monoclinic HfO2 with a fluorinated (001) face carrying bridging fluorine at an areal density of 7.6 nm⁻², surface O atom (bonded to 2 Hf, and to Zr of the adsorbate; 0.2 Å below the adsorbate-free surface's top heavy atom) beside intact adsorbed ZrCl4, coverage = 0.95/nm2 / r²SCAN ΔSCF on r²SCAN+rVV10 geometries (remark: its lab check passed, but had no case like this; one of several forms of this termination; the surface is metastable, as it has a lower form) / O 1s core-level binding energy (CLBE, from the surface's pre-adsorption vacuum level, aligned to one measured peak) 536.50 eV / binding energy offset of the oxygen 1s photoemission peak from the substrate's own peak 0.06 eV / initial-state part of BE(O 1s) − BE(substrate O 1s) -0.06 eV / relaxation contribution to the O 1s chemical shift with respect to the substrate peak 0.12 eV